Computed values

## cubic indium phosphide [No. 216], 1/2[1-10](111) slip, cut between bilayers, i.e. shuffle set
r²SCAN results
magnitude of the slip vector: 4.177 angstrom

## cubic niobium [No. 229], 1/2[1-11](110) slip, ε_∥ = −2% (biaxial, in-plane, tension positive)
r²SCAN results
magnitude of the slip vector: 2.804 angstrom

## Cd [P63/mmc], slip by 1/3[-12-10] on (10-10)
r²SCAN results
magnitude of the slip vector: 2.962 angstrom

## BP [F-43m], slip by 1/2[1-10] on (110)
r²SCAN results
magnitude of the slip vector: 3.208 angstrom